Computed values

At the r²SCAN level, a film of crystalline Mo3AlN4 on amorphous hafnium oxide, with 2 interfacial O atoms per nm² (remark: a learned potential made the glass; this method failed its lab check) shows an effective work function of 4.346 eV.

At the r²SCAN level, a film of crystalline MoZrC2 on amorphous hafnium silicate (remark: a learned potential made the glass; this method failed its lab check) shows an effective work function of 4.350 eV.

At the r²SCAN level, a film of largely disordered Ba3Pt on amorphous hafnium oxide, with 2 interfacial O atoms per nm² (remark: a learned potential made the glass; this method failed its lab check) shows an effective work function of 3.352 eV.

According to r²SCAN, a film of crystalline Hf3AlN4 on amorphous hafnium silicate, with 4.5 interfacial O atoms per nm² (remark: a learned potential made the glass; this method failed its lab check) has an effective work function of 3.777 eV.

At the r²SCAN level, a film of Ga3Be on amorphous alumina (remark: a learned potential made the glass; this method failed a lab check: effective work function on HfO₂) shows an effective work function of 3.955 eV.

At the r²SCAN level, Fe3Ir on amorphous HfO2 (remark: a learned potential made the glass; this method failed a lab check: effective work function on HfO₂) shows an effective work function of 4.362 eV.

According to r²SCAN, crystalline V3MoN4 on amorphous Al2O3 with 2 O/nm² between them (remark: a learned potential made the glass; this method failed its lab check) has an effective work function of 4.668 eV.

According to r²SCAN, Ba3Ru on amorphous Al2O3 (remark: a learned potential made the glass; this method failed a lab check: effective work function on HfO₂) has an effective work function of 3.268 eV.

At the r²SCAN level, a film of crystalline IrTa on amorphous zirconia, with 2 interfacial O atoms per nm² (remark: a learned potential made the glass; this method failed its lab check) shows an effective work function of 4.152 eV.

At the r²SCAN level, a film of LaTi on amorphous hafnium silicate (remark: a learned potential made the glass; this method failed a lab check: effective work function on HfO₂) shows an effective work function of 3.658 eV.

According to r²SCAN, a film of CoOs on amorphous hafnium oxide (remark: a learned potential made the glass; this method failed a lab check: effective work function on HfO₂) has an effective work function of 4.445 eV.

According to r²SCAN, a film of Ni3Hf on amorphous alumina (remark: a learned potential made the glass; this method failed a lab check: effective work function on HfO₂) has an effective work function of 3.923 eV.

At the r²SCAN level, a film of crystalline HfMg on amorphous zirconia, with 2 interfacial O atoms per nm² (remark: a learned potential made the glass; this method failed its lab check) shows an effective work function of 3.519 eV.

At the r²SCAN level, crystalline Au3Ti on amorphous Al2O3 (remark: a learned potential made the glass; this method failed its lab check) shows an effective work function of 4.439 eV.

According to r²SCAN, a film of crystalline WYN2 on amorphous zirconia, with 4.5 interfacial O atoms per nm² (remark: a learned potential made the glass; this method failed its lab check) has an effective work function of 3.663 eV.

According to r²SCAN, a film of Ta3Lu on amorphous zirconia (remark: a learned potential made the glass; this method failed a lab check: effective work function on HfO₂) has an effective work function of 3.682 eV.

At the r²SCAN level, a film of Ga3Mo on amorphous zirconia (remark: a learned potential made the glass; this method failed a lab check: effective work function on HfO₂) shows an effective work function of 3.968 eV.

At the r²SCAN level, a film of Al3Sb on amorphous alumina (remark: a learned potential made the glass; this method failed a lab check: effective work function on HfO₂) shows an effective work function of 3.772 eV.

According to r²SCAN, a film of largely disordered thallium on amorphous zirconia, with 7 interfacial O atoms per nm² (remark: a learned potential made the glass; this method failed its lab check) has an effective work function of 5.066 eV.

At the r²SCAN level, a film of crystalline Hf3NbC4 on amorphous alumina, with 7 interfacial O atoms per nm² (remark: a learned potential made the glass; this method failed its lab check) shows an effective work function of 4.138 eV.

According to r²SCAN, V3Al on amorphous HfO2 (remark: a learned potential made the glass; this method failed a lab check: effective work function on HfO₂) has an effective work function of 3.706 eV.

At the r²SCAN level, a film of BiOs on amorphous hafnium oxide (remark: a learned potential made the glass; this method failed a lab check: effective work function on HfO₂) shows an effective work function of 4.292 eV.

According to r²SCAN, a film of largely disordered Al3Pt on amorphous zirconia, with 4.5 interfacial O atoms per nm² (remark: a learned potential made the glass; this method failed its lab check) has an effective work function of 3.489 eV.

According to r²SCAN, Cd3Rh on amorphous ZrO2 (remark: a learned potential made the glass; this method failed a lab check: effective work function on HfO₂) has an effective work function of 3.873 eV.

According to r²SCAN, YZr on amorphous SiO2 (remark: a learned potential made the glass) has an effective work function of 3.130 eV, a work function Φ of the detached electrode of 2.794 eV and an unrelaxed work of separation of 2.597 J m-2.

According to r²SCAN, a film of Ca3Pb on amorphous hafnium oxide (remark: a learned potential made the glass; this method failed a lab check: effective work function on HfO₂) has an effective work function of 3.182 eV.

According to r²SCAN, a film of largely disordered Zr3Ir on amorphous alumina, with 2 interfacial O atoms per nm² (remark: a learned potential made the glass; this method failed its lab check) has an effective work function of 3.554 eV.

According to r²SCAN, a film of crystalline V3Mo on amorphous zirconia, with 4.5 interfacial O atoms per nm² (remark: a learned potential made the glass; this method failed its lab check) has an effective work function of 3.846 eV.

According to r²SCAN, Al3Ga on amorphous SiO2 (remark: a learned potential made the glass) has an effective work function of 3.907 eV, a work function Φ of the detached electrode of 4.151 eV and an unrelaxed work of separation of 0.830 J m-2.

At the r²SCAN level, a film of largely disordered NiPb on amorphous hafnium oxide, with 7 interfacial O atoms per nm² (remark: a learned potential made the glass; this method failed its lab check) shows an effective work function of 4.975 eV.

At the r²SCAN level, a film of NiZr on amorphous silica (remark: a learned potential made the glass) shows an effective work function of 3.743 eV and a work function Φ of the detached electrode of 3.367 eV.

According to r²SCAN, a film of largely disordered Tc3Zr on amorphous hafnium oxide, with 7 interfacial O atoms per nm² (remark: a learned potential made the glass; this method failed its lab check) has an effective work function of 4.238 eV.